Calculated properties

PBEsol on HSE06 geometries predicts that an interstitial H atom complexed with S replacing N in c-boron nitride (charge +1, spin 1/2, about Cs symmetry, nucleus: N with 1 H at 1.03 Å and 3 B at 1.53 to 1.54 Å, 2.37 Å from the atom with the most spin) (remark: this charge is never the stable one) has a ¹⁴N Fermi contact hyperfine constant of 46.4 MHz, a ¹⁴N anisotropic hyperfine constant b (A∥ = a + 2b) of 9.36 MHz, a ¹⁴N nuclear quadrupole coupling constant of 0.38 MHz and a Voronoi spin population of the atom of 0.138 electrons.
HSE06-D3(BJ)//r2SCAN+rVV10 gives the etch step *TiF2 + HF(g) → *TiF2-F + H (on 1 F) (HF splitting its H-F bond; once the site has reacted with 2 HF) on adsorbate-free anatase TiO2(001) (periodic surface cell, 1.28 nm² in area) (remark: not checked against measurements; a barrierless path may exist; a higher saddle may lie on the way; a lower path may exist; the saddle may be that of another motion; the surface is metastable, as it has a lower form) a forward activation barrier starting from the adsorbed reactant of 1.33 eV and an ETS − E_separated reactants of 0.61 eV.
r2SCAN+rVV10 predicts that an N atom (in C2H6N; bonded to 2 C, and to 2 Zn of the surface) of the adsorbed product of the step Sn(NMe2)4 → Sn(NMe2)3* + NMe2* on bare wurtzite ZnO(10-10) (coverage 0.75 per nm²) (remark: the product may have lower forms) has a smallest bonded N–C distance of 1.46 angstrom, a max. N-C bond distance of 1.47 angstrom, a minimum N–Zn bond distance to the substrate of 2.06 angstrom, a d_max(N–Zn) to the surface of 2.07 angstrom and a height above the topmost non-hydrogen atom of the adsorbate-free surface of 1.6 angstrom.
PBEsol predicts that Ba-site co-substituted BaZrO3 perovskite (1 La + 1 Li, 8-f.u. cell) (0 K clamped monodomain response, lowest-energy atomic arrangement found, zero-stress geometry in Pm, axes apc ≤ bpc ≤ cpc) (remark: the same calculation in r2SCAN+rVV10 missed its lab check; a very soft mode makes the permittivity uncertain along one axis; the cell is polar, so this may be a frozen ferroelectric's response) has a mean static relative permittivity of 68.3, a total (electronic + ionic) dielectric constant along a of 69.4, a total (electronic + ionic) dielectric constant along b of 50.6 and a static dielectric constant along c of 85.1.
HSE06 predicts that Ta replacing Hf complexed with La replacing Zr in ordered Hf0.5Zr0.5O2 [Pc] (polar orthorhombic phase, Hf and Zr in alternate (001) planes, charge +1, spin 1/2, about C1 symmetry, nucleus: Zr with 7 O at 2.02 to 2.27 Å, 2.12 Å from the atom with the most spin) (remark: a lower, rearranged state exists; the isotropic part is numerically unsure by about 3 MHz; the isotropic part lacks core polarization) has an a_iso(⁹¹Zr) of 16.1 MHz.
r2SCAN+rVV10 predicts that monoclinic (P21/c) ZrO2 with Ga on 3.12% of the cation sites and V on 3.12% of the cation sites (stress-free, one quasi-random Zr30GaVO64 cell) has an orientationally averaged static dielectric constant, clamped cell of 20.7, a lowest eigenvalue of the clamped static dielectric tensor of 16.9, a middle eigenvalue of the static dielectric tensor at fixed strain of 21.7 and an ε_max^S (static, largest principal value) of 23.6.
transition-state theory on HSE06-D3(BJ)//r2SCAN+rVV10 with a CCSD(T) cluster correction predicts that the etch step (*N)2(*NH)Si(CH3) + HCl(g) → (*N)2(*NH)SiCl + CH4(g) (HCl replacing CH3) on β-Si3N4(0001) with 6.0 NH2 and 6.0 NH per nm² (1.50 nm² cell) (remark: r2SCAN+rVV10 missed its lab check on barriers; a higher saddle may lie on the way; the saddle may be that of another motion; this method's largest rise lies between other states) has a log₁₀ of the barrier-crossing rate (s⁻¹ per free site) from the gas phase at 250 °C and 1 Torr of -8.8 and a log₁₀ of the barrier-crossing rate (s⁻¹ per free site) from the gas phase at 600 °C and 1 Torr of -3.7.
DD-RSH-CAM predicts that Pb replacing Mg in ordered Mg0.75Cd0.25Te [P-43m] (chemically ordered alloy) (remark: spin-orbit coupling matters here, and is left out) has a (2+/+) charge transition level above the VBM of 0.63 eV, a (2+/+) charge transition level below the CBM of 2.72 eV, a (+/0) charge transition level above the VBM of 1.14 eV and a (+/0) charge transition level below the CBM of 2.21 eV.
r2SCAN+rVV10 predicts that one F atom on free-standing graphene with a divacancy whose 4 rim atoms each carry one H (atom at the site where it lands) has a distance along the surface normal from the sheet mid-plane of 1.92 angstrom, a Bader charge on F of -0.62 e, a μ_F (PAW sphere) of 0.03 μB, a shortest guest–sheet F–C distance of 1.46 angstrom, a displacement of the most displaced sheet atom of 0.43 angstrom and a total m_spin of 1 μB.
PBE0-D3(BJ) on a saddle from the learned potential OrbMol-v2 gives gas-phase CH4 activation by IrCl3 through oxidative addition to yield IrH(CH3)Cl3 (remark: not checked against measurements; DFT didn't confirm this saddle; strong spin-orbit coupling is left out) an electronic energy of the transition structure in step 1 of the 2-step singlet mechanism referenced to the isolated reactants of 41.6 kJ/mol and an electronic energy of the transition structure in step 2 of the 2-step singlet mechanism referenced to the isolated reactants of 52.3 kJ/mol.
LAK on r2SCAN geometries gives a Zn atom (bonded to 4 O; 2.81 Å from the defect) at interstitial H (charge +1; as a hydroxyl; nearest metals Zn at 2.5 Å, Zn at 2.5 Å, Zn at 2.5 Å, Zn at 2.8 Å and Zn at 2.8 Å) in amorphous oxide of Ga and Zn in the atomic ratio 1:2 (remark: such values missed their lab check; a learned potential made the glass) a ⁶⁷Zn quadrupole coupling constant (C_Q) of -21.1 MHz.
ωB97M-V/SMD//B3LYP-D4 predicts that the first transition state in the aqueous cleavage of the Si-N bond of Si(NHSiH3)(OH)2-NHSiH3 (a cluster model of silicon nitride) by water (helped by NH3) (3 further explicit waters, etchant at 1 mol/L, associative path; at this point: Si-O forms and H transfer) has a WBI of the Si–N bond to the leaving group of 0.74, a central Si atomic charge (IAO) of 1.77 e, an IAO charge on the leaving N of -1.18 e and a Wiberg index for the partially formed Si-O bond of 0.41.
BEEF-vdW on rev-vdW-DF2 geometries gives an ordered monolayer of the carboxylic acid C5H10O2 (R-COOH → RCOO* + ½ H2, R = butyl) on bare β-Mo2N(001) (3.69 molecules per nm², 2 per cell) (remark: this kind of calculation missed its lab check; r2SCAN+rVV10's magnetism here may be an artefact; such changes were mostly too negative) a work function shift ΔΦ on coating of -0.85 eV.
r2SCAN predicts that an O atom (bonded to 3 In and 1 Zn; 2.14 Å from the defect) at an O vacancy with one H 3.4 Å away (charge -1; as H on metal; the missing O was bonded to 3 In and 1 Zn; the metals nearest to the vacant site are Zn at 1.6 Å, In at 1.9 Å, In at 1.9 Å, In at 2.8 Å and In at 3.4 Å) in amorphous oxide of In and Zn in the atomic ratio 1:1 (remark: such values missed their lab check; a learned potential made the glass; it may ionize in a larger cell; metals trap two of the electrons, and in HSE06 such forms are almost never as stable as charge +1) has a NQCC C_Q for ¹⁷O of 3.46 MHz and an asymmetry parameter η of the electric field gradient tensor of 0.47.
r2SCAN-D4/SMD//B3LYP-D4 predicts that the reaction in which H2SO5 oxidizes the Si-Si bond of the silicon model cluster SiH2F-SiH3 in water (stepwise oxidation mechanism, with 3 additional explicit waters, etchant as a preformed complex at 1 M) (remark: this method missed its lab check) has an activation free energy at 25 °C (largest rise from the reactants or any earlier minimum) of 77.2 kJ/mol and a log10 of the per-bond transition state theory rate in s⁻¹ at 25 °C with 1 M preformed etchant complex of -0.7.
LAK + Landauer transport predicts that the boundary in a bicrystal of WC-type TaN twinned on (43-71) (remark: the same calculation in r2SCAN missed its lab check on pure metals' clean boundaries; a lower structure may exist; sensitive to the cell, as the crystal has few channels) has a specific resistance of 201 fΩ m², a mean electron reflection probability of 85.2 % and a Landauer conductance per unit area of 0.004248 ×10¹⁵ S/m².
HISS predicts that In-site Sn near the a-Al2O3/a-In3GaZn2O8 interface (6.6 Å from interface 1 in a-In3GaZn2O8, coordinated by 6 O) (remark: one site in one model; shallow levels aren't counted) has a charge state stable throughout the band gap of amorphous In3GaZn2O8 of 1 e.
rev-vdW-DF2 predicts that H transfer to the surface (SiH4* → SiH3* + H*) on the Si-terminated NiSi2(111) slab with a preadsorbed Ni layer of 13.0 atoms nm⁻² (slab area 1.15 × 10⁻¹⁴ cm² per cell) (remark: this method missed its lab check on clean surfaces' barriers) has a forward activation barrier from the adsorbed reactant of 0.09 eV, an Ea,rev (from separately adsorbed products) of 0.55 eV and a saddle-point energy with respect to the gaseous reactant of -1.44 eV.
ωB97M-V//r2SCAN+rVV10 gives the etch reaction NiF2(s) + HCOOH(g) → NiF(HCOO)(g) + HF(g) of NiF2 bulk [P42/mnm] (remark: only r2SCAN+rVV10 has a lab check's verdict) an overall reaction energy per atom removed of 3.17 eV.
PBEsol on HSE06 geometries gives Cl replacing O complexed with C replacing Al in alpha-alumina (charge +1, spin 1/2, about C1 symmetry, nucleus: Al with 6 O at 1.83 to 1.97 Å, 2.71 Å from the atom with the most spin) a ²⁷Al CQ of 2.08 MHz and a Voronoi spin population of the atom of 0.012 electrons.
r2SCAN+rVV10 gives initially clean In0.5Ga0.5As(110) after adsorption of 2.7 Cl atoms per nm² (periodic surface cell, 1.46 nm² in area) (remark: a rebuilt layer, which a real surface needn't reach; from a provisional projection; the alloy is an ordered stand-in) an average ICOHP per intact In–As backbond prior to modification, for raised surface In coordinated to 2 added Cl of -4.79 eV and a mean ICOHP per surviving In–As back bond on the modified surface (lifted surface In bonded to 2 of the added Cl atoms) of -4.29 eV.
TASK gives C on O's site with added H near the interface of amorphous Al2O3 on β-Ga2O3(-201) (interface 1, 0.8 Å deep in β-Ga2O3) (remark: one site in one model; a metastable level in HSE06; the same calculation in HSE06 missed its lab check) a (0/-1) charge transition level above the VBM of β-Ga2O3 of 1.65 eV.
r2SCAN gives 90° Shockley partial dislocation with an O interstitial in carbon [Fd-3m] (Burgers vector 1/6⟨112⟩, line along ⟨110⟩, glide plane (111), core structure: glide set, with the double-period reconstruction, one defect per 10.1 Å of line) a shortest interatomic distance to O at the core in charge state 0 of 1.31 angstrom, a q_Löwdin(O) at the dislocation core, defect charge q = 0 of -0.32 e, a distance from the dislocation core center to the most stable site, q = 0 of 1.5 angstrom and an excess Voronoi volume, in the undecorated dislocation core, of the lowest-energy site for defect charge 0 of 7.6 %.
r2SCAN gives S on C's site in 4H-SiC [P63mc] (4H polytype, charge +1, Cs symmetry, atom: the defect's S, with 4 Si as neighbours) an on-site IFC along the stiffest principal axis (rest of the lattice fixed) of 20.1 eV/Å², a second-largest eigenvalue of the single-atom Hessian (all other atoms frozen) of 20.0 eV/Å² and an on-site IFC (softest axis, other atoms fixed) of 14.7 eV/Å².